First-principles data

* Ta at the Σ27(115)[1-10] STGB in fcc Cu, one impurity atom per 1.00 nm²: RPBE (remark: the same calculation in r2SCAN missed its lab check) minimum segregation energy over all sites, relative to a substitutional site in bulk Cu (negative if bound) -0.42 eV